DFT results

Q: What does rev-vdW-DF2 give for [Al(NMe2)3]2 adsorbed on bare Cu(111) (coverage 0.67 per nm², intact)?
A: The shortest bond from adsorbate N to surface Cu is 2.27 Å.